[GGA-PBEsol] VCu2 (11-20) in No. 191, 8.3 Å film: surface energy per unit area = 2.5 J/m2
[GGA-PBEsol] SrLa4Pt4 in I4/m, (100) surface, 19.1 Å film: surface energy per unit area = 0.7 J/m2
[HSE] BaRh2Zn2 in I4/mmm, (100) surface, 4.5 Å film (remark: doubtful: it includes the strain energy of another functional's geometry): surface energy per unit area = 0.9 J/m2
[r²SCAN] Y2PdGa (110) in No. 123, 9.9 Å film: surface energy per unit area = 1.1 J/m2
[PET-OMat-S (machine-learned potential)] Li2CaAg2As2 (10-11) in No. 166, 3.7 Å film: surface energy per unit area = 0.8 J/m2
[GGA-PBEsol] IrCo2NiGa4 (11-20) in No. 166, 10.3 Å film: surface energy per unit area = 1.4 J/m2
[SG4] SrLaCu2As2 in P-3m1, (11-20) surface, 6.2 Å film (remark: doubtful: it includes the strain energy of another functional's geometry): surface energy per unit area = 1.2 J/m2
[GGA-PBEsol] Pt2Ga2Al (0001) in No. 164, 10.3 Å film: surface energy per unit area = 1.3 J/m2